[r²SCAN] VBa2SeS3 (P2_1): magnetic moment = 0.14 μ_B/atom
[PBEsol] RbCsHOCl (Cm), neutral vacancy on the Cl sublattice (V_Cl), 30-site supercell: net μ_spin per cell = 0.992 μB, highest spin moment of any atom = 0.013 μB